Calculated properties

Task: estimate the DD-r²SCAN result for Cu(Ge) in diamond-cubic Ge (#227) (spin magnetic moments of 2 and 1 μB in charge states -1 and -2, respectively) (remark: the spin is unsure; depends on the cell's size; such values missed their lab check).
Answer: FWHM at 0 K of the luminescence from electron capture by a centre of charge -1 0.06 eV and 0 K emission peak width (FWHM) for capture of a VBM hole by the -2 charge state 0.04 eV

Q: What does HISS give for Va(N) in beta-Si3N4 (#176) (N site with 3 Si ligands, mean bond length 1.74 Å, net spin moment 1 μB when the charge is 0 and 0 μB when it is -1, metastable geometry at charge 0) (remark: such values missed their lab check)?
A: The E_em^vert (e⁻ capture, initial q = 0) is 1.94 eV, the E_abs for electron photoemission to the conduction band from q = -1 (vertical) is 4.14 eV, the vertical emission energy for recombination of a valence band hole with the defect in charge state -1 is 2.49 eV and the vertical excitation energy from the VBM to the defect level, initial charge state 0 is 4.68 eV.